Computed values

LiIrF6 in R-3, neutral vacancy on the Ir sublattice (V_Ir), 32-atom cell, from the pure elements by r2SCAN (remark: doubtful) -> defect formation energy 14.1 eV
YbPtSb in F-43m, neutral interstitial N (N_i), 24-atom cell, from the pure elements by HSE06 (remark: doubtful: it includes the strain energy of another functional's geometry) -> defect formation energy 1.8 eV
Ga6N5Sb in Pm, neutral N vacancy (site 5 of 5), 24-atom cell, from the pure elements by rev-vdW-DF2 (remark: doubtful: it includes the strain energy of another functional's geometry) -> defect formation energy 1.8 eV
CaPt6B2 in P-31m, neutral C interstitial, 27-atom cell, from the pure elements by r2SCAN+SOC (remark: doubtful: it includes the strain energy of another functional's geometry) -> defect formation energy 2.3 eV
TaMoSe2Te2 in P3m1, neutral vacancy on the Mo sublattice (V_Mo) (next to 3 Se and 3 Te), 36-atom cell, from the pure elements by SCAN+rVV10 (remark: doubtful: it includes the strain energy of another functional's geometry) -> defect formation energy 3.7 eV
Fe11Ge5 in Pm-3m, neutral Ge vacancy (site 1 of 3), 32-atom cell, Ge-rich by r2SCAN -> defect formation energy -0.7 eV
KLaTi2O6 in Imm2, neutral vacancy on the La sublattice (V_La), 40-atom cell, from the pure elements by MACE-MPA-0 (machine-learned potential) -> defect formation energy 11.3 eV
Mo5CuAl2 in P-4m2, neutral Al-on-Mo antisite defect (Al_Mo) (next to 4 Al, 2 Cu and 8 Mo), 32-atom cell, from the pure elements by PBEsol -> defect formation energy -0.7 eV
InSb5Te9 in P3m1, neutral Te vacancy (site 5 of 9), 45-atom cell, from the pure elements by optB86b-vdW (remark: doubtful: it includes the strain energy of another functional's geometry) -> defect formation energy 1.5 eV
LaY2AlC in P4/mmm, neutral Al-on-La antisite defect (Al_La), 40-atom cell, from the pure elements by PBEsol -> defect formation energy 1.0 eV
Pd6NiAg in P4/mmm, neutral Pd-on-Ag antisite defect (Pd_Ag), 32-atom cell, from the pure elements by HSE06 (remark: doubtful: it includes the strain energy of another functional's geometry) -> defect formation energy -0.1 eV
SnGe2Si13 in Cm, neutral Si-on-Ge antisite (next to 1 Ge, 2 Si and 1 Sn), 32-atom cell, from the pure elements by LDA (remark: doubtful: it includes the strain energy of another functional's geometry) -> defect formation energy 0.0 eV
La3Pd2Ag in R-3c, neutral Ag-on-Pd antisite defect (Ag_Pd), 24-atom cell, from the pure elements by HSE06 (remark: doubtful: it includes the strain energy of another functional's geometry) -> defect formation energy 1.6 eV
Fe14CoPt in Pm-3m, neutral Pt-on-Fe antisite (site 3 of 3), 32-atom cell, from the pure elements by PBEsol -> defect formation energy -0.1 eV
La2Pd4As3P in P-4m2, neutral As-on-Pd antisite defect (As_Pd) (site 2 of 3), 40-atom cell, from the pure elements by PET-MAD-S 1.6 (machine-learned potential) -> defect formation energy 1.8 eV
Cu2HgSnSe3Te in Cm, neutral vacancy on the Sn sublattice (V_Sn), 32-atom cell, from the pure elements by r2SCAN -> defect formation energy 2.5 eV